DFT results

Crystal, Symmetry, System, Functional, Remark, Result
tetragonal AgBS₂ (102) surface, I4̄2d, "top layer S, then Ag₂B₂S₂, from the bulk band edges", HSE06, -, VBM depth below vacuum 6.26 eV
(CuₓAu₁₋ₓ)₂O (x = 0.9375), Pn3̄m, substitutionally disordered alloy, HSE06, -, theoretical E_g (with SOC) 1.83 eV; theoretical E_g bowing factor 0.65 eV; bowing parameter with spin-orbit coupling 0.54 eV
triclinic Br₅Te₄U (010) surface, P1̄, "top layer Br, then Br and Te, from the bulk band edges", r2SCAN+rVV10, -, VBM depth below vacuum 6.03 eV
La3BiO6, R-3, "neutral Bi vacancy, site 3b at 0 0 0.5, Bi-rich", r2SCAN, -, unrelaxed defect formation energy 8.27 eV; change in total magnetization 1 μ_B
tetragonal MgMnSe₂ (112) surface, P4̄m2, "top layer MgMnSe₂, then MgMnSe₂, from the bulk band edges", r2SCAN+rVV10, -, electron affinity (EA) 3.38 eV
zinc-blende InP, F4̄3m, Cd–Be defect pair (Cd(In)–Be(In)), HSE06, the host may rearrange around Be_In–Cd_In(0); shallow levels aren't counted, maximum stable charge 0 e
monoclinic BS₂, P2₁/c, -, r2SCAN+rVV10, -, mean atomic volume 20.3 A^3/atom
monoclinic HfO₂, -, "vacancy-mediated N diffusion on the O sublattice, 1- charge state", r2SCAN, this method missed its lab check, diffusion barrier along [0 1 0] 3.24 eV